First-principles data

1. cobalt thallium selenide (Co2TlSe2) (I4/mmm, #139), (101)-oriented surface, 3.6-Å-thick slab: SevenNet-l3i5 (machine-learned potential) surface energy 0.4 J/m2
2. La4BBrCl4 (010) surface (C2/m, #12), 8.2-Å-thick slab: HSE06 (remark: doubtful: it includes the strain energy of another functional's geometry) surface energy 0.6 J/m2
3. copper zinc arsenide (CuZnAs) (P-3m1, #164), (0001)-oriented surface, 21.6-Å-thick slab: r2SCAN surface energy 0.6 J/m2
4. Pt-Au-Ga compound Pt2AuGa2 (P4/mbm, #127), (100)-oriented surface, 14.8-Å-thick slab: LDA (remark: doubtful: it includes the strain energy of another functional's geometry) surface energy 2.0 J/m2
5. Ti4AgZn (P4/mmm), (110) surface, 8.3 Å film: r2SCAN+SOC (remark: doubtful: it includes the strain energy of another functional's geometry) surface energy 2.1 J/m2
6. SrHOCl (11-20) surface (P6_3mc, #186), 8.2-Å-thick slab: AM05 (remark: doubtful: it includes the strain energy of another functional's geometry) surface energy 0.5 J/m2
7. La-Au-Sn compound LaAuSn (F-43m, #216), (110)-oriented surface, 9.7-Å-thick slab: r2SCAN surface energy 1.1 J/m2
8. Nb2RhCo2 (P4/mbm), (100) surface, 10.1 Å film: HSE06 (remark: doubtful: it includes the strain energy of another functional's geometry) surface energy 2.9 J/m2
9. manganese copper sulfide (Mn4CuS8) (F-43m, #216), (001)-oriented surface, 4.6-Å-thick slab: r2SCAN (remark: not the ground state) surface energy 0.4 J/m2
10. Ta5Rh4Pd (P4/mmm), (101) surface, 5.6 Å film: MACE-MPA-0 (machine-learned potential) surface energy 2.3 J/m2
11. barium titanium vanadium oxide (BaTiV2O8) (P-3m1, #164), (10-10)-oriented surface, 4.8-Å-thick slab: LDA+U (remark: doubtful: it includes the strain energy of another functional's geometry) surface energy 1.9 J/m2
12. CuAsSe (100) surface (Pnma, #62), 11.6-Å-thick slab: vdW-DF2 (remark: doubtful: it includes the strain energy of another functional's geometry) surface energy 0.3 J/m2
13. LaCoBN (P4/nmm), (100) surface, 16.6 Å film: HSE06 (remark: doubtful: it includes the strain energy of another functional's geometry) surface energy 1.9 J/m2
14. Ta-Rh compound Ta2Rh3 (Fdd2, #43), (010)-oriented surface, 9.8-Å-thick slab: PET-OMat-S (machine-learned potential) surface energy 2.5 J/m2
15. Ti-Co-Bi compound Ti4CoBi2 (I4/mcm, #140), (101)-oriented surface, 10.9-Å-thick slab: HSEsol (remark: doubtful: it includes the strain energy of another functional's geometry) surface energy 1.7 J/m2
16. Pb4CdS5 (I4/m), (001) surface, 8.8 Å film: HISS (remark: doubtful: it includes the strain energy of another functional's geometry) surface energy 0.2 J/m2
17. BaSn2Te3 (Pmc21), (110) surface, 12.3 Å film: LDA (remark: doubtful: it includes the strain energy of another functional's geometry) surface energy 0.5 J/m2
18. Au5Cu (P4/mmm), (110) surface, 6.1 Å film: PET-OMAD-S (machine-learned potential) surface energy 1.3 J/m2
19. Hf-Ir-Pd compound Hf2IrPd (Cmcm, #63), (001)-oriented surface, 8.6-Å-thick slab: r2SCAN surface energy 1.9 J/m2
20. Pt-Pd compound Pt3Pd (P6_3/mmc, #194), (10-10)-oriented surface, 9.4-Å-thick slab: r2SCAN surface energy 1.3 J/m2
21. gold gallium selenide (AuGaSe2) (P4_2/m, #84), (101)-oriented surface, 17.6-Å-thick slab: PBEsol surface energy 0.3 J/m2
22. Zr-Ni-Bi compound ZrNiBi (F-43m, #216), (110)-oriented surface, 11.0-Å-thick slab: SCAN+rVV10 (remark: doubtful: it includes the strain energy of another functional's geometry) surface energy 1.2 J/m2
23. strontium magnesium zinc germanide (SrMgZn2Ge2) (P-3m1, #164), (11-20)-oriented surface, 10.7-Å-thick slab: PET-OMat-S (machine-learned potential) surface energy 0.5 J/m2
24. uranium bismuth nitride (U2BiN2) (I4/mmm, #139), (101)-oriented surface, 11.0-Å-thick slab: PET-OMat-S (machine-learned potential) surface energy 1.1 J/m2
25. Y-Pd-Ag-Ga compound Y4PdAg2Ga (R-3m, #166), (10-10)-oriented surface, 5.8-Å-thick slab: PET-OMAD-S (machine-learned potential) surface energy 1.1 J/m2
26. magnesium copper phosphide (MgCuP) (P4/nmm, #129), (001)-oriented surface, 6.1-Å-thick slab: HSE06 surface energy 0.8 J/m2
27. manganese silver selenide (MnAg3Se4) (I-42m, #121), (100)-oriented surface, 8.8-Å-thick slab: r2SCAN+rVV10 (remark: doubtful: it includes the strain energy of another functional's geometry) surface energy 0.4 J/m2
28. Ag-Zn-Ga compound AgZn2Ga (R3m, #160), (11-20)-oriented surface, 7.3-Å-thick slab: HSE06 (remark: doubtful: it includes the strain energy of another functional's geometry) surface energy 0.7 J/m2
29. Hf-Ti-Mo-Ni compound HfTiMoNi (P4mm, #99), (110)-oriented surface, 11.2-Å-thick slab: optPBE-vdW (remark: doubtful: it includes the strain energy of another functional's geometry) surface energy 2.2 J/m2
30. calcium zinc silicide (Ca3Zn2Si4) (C2/m, #12), (010)-oriented surface, 8.2-Å-thick slab: HSE06 (remark: doubtful: it includes the strain energy of another functional's geometry) surface energy 1.0 J/m2
31. sodium lithium zinc selenide (NaLiZnSe2) (C2/m, #12), (110)-oriented surface, 11.4-Å-thick slab: PET-MAD-S 1.6 (machine-learned potential) surface energy 0.5 J/m2
32. iron carbide (Fe5C2) (C2/c, #15), (001)-oriented surface, 7.3-Å-thick slab: MACE-MPA-0 (machine-learned potential) surface energy 2.7 J/m2